Simulation summary

A (010) slab of Cs2Li3GaO4 [Ibam] (top layer Li, then Cs, from the bulk band edges) was studied in HSE, where its conduction band minimum below the vacuum level equals -1.99 eV.
Within r2SCAN with HSE06 band edges, Ni on Bi's site in Bi2O2(SO4) [C2/c] (remark: further charges may be stable) is found to have an E(2-/-) - E_VBM of 3.31 eV, an E_CBM - E(2-/-) of 0.72 eV, an E(3-/2-) - E_VBM of 3.58 eV and an E_CBM - E(3-/2-) of 0.45 eV.
Within r2SCAN+rVV10, a (101) slab of TlCl2 [I41/a] (top layer TlCl, then Cl) is found to have a calculated E_g,surf of 2.27 eV.
The point defect C_As in Hg2Ge2AsP3 [C2] (optimal growth conditions for forming the defect) was studied in r2SCAN with HSE06 band edges, where its formation energy (charge 0, Fermi level at VBM) equals 2.97 eV and its formation energy (charge -1, Fermi level at VBM) equals 2.97 eV.
The point defect Mg_Na in RbNa2TmF6 [R3] (3a site (0, 0, 0.22), most favorable growth conditions for the defect) was studied in r2SCAN with HSE06 band edges (remark: further charges may be stable), where its formation energy for E_F in the middle of the band gap equals -2.44 eV.
Si on Zr's site in K2ZrSi3O9 [P63/m] (in the growth that favours it most) was studied in r2SCAN with HSE06 band edges, where its formation energy (charge +1, Fermi level at VBM) equals -0.63 eV, its formation energy (charge 0, Fermi level at VBM) equals 0.78 eV and its formation energy (charge -2, Fermi level at VBM) equals 14.60 eV.
Within PBE0, a vacancy of O next to interstitial H in Si2N2O [Cmc21] is found to have an E(2-/-) - E_VBM of 6.86 eV.
Within r2SCAN+rVV10, a (001) slab of MgV8O20 [Pm] (top layer O, then O, O and V) is found to have a work function of 6.72 eV.
C20H20N2O8Zn [P-1] was studied in r2SCAN+rVV10, where its out-of-plane distance between a layer's outermost nuclei equals 5.32 Å, its interlayer distance in the bulk crystal equals 4.21 Å and its shortest interlayer contact distance d_min equals 1.93 Å.
A (001) slab of C12H12Br3N2Sb [P-1] (top layer Br, then 2 H, from the bulk band edges) was studied in HSE, where its conduction band minimum below the vacuum level equals 2.65 eV.
Within r2SCAN+U+rVV10, the (011) surface of RbTiBr3 [P-1] (ending in RbBr over 2 Br, from the bulk band edges) is found to have a conduction band minimum below the vacuum level of 2.01 eV.
Within HSE, the point defect S_F in BaSr3F8 [Pm-3m] (remark: further charges may be stable) is found to have an E(-/0) - E_VBM of 4.76 eV and an E_CBM - E(-/0) of 3.86 eV.
Within r2SCAN with HSE06 band edges, Cl on O's site in SrCrO4 [I41/a] (remark: further charges may be stable) is found to have an emission linewidth at 300 K for hole capture by the 0 charge state of 0.62 eV.
Within HSE, the point defect N_S in LaBiCu2O2S2 [P4mm] (at (0, 0, 0.51), Wyckoff 1a) is found to have an E(-/0) - E_VBM of 0.57 eV and an E_CBM - E(-/0) of 0.85 eV.
Within r²SCAN, the (211) surface of Mg3BN3 [P4/mmm] (ending in half a plane of Mg over Mg and N) is found to have a Δz of surface Mg (positive away from the slab center) of -0.19 Å.
A (101) slab of In2GeTe [I-42d] (top layer half a plane of In, then Te, from the bulk band edges) was studied in HSE, where its IP equals 4.87 eV.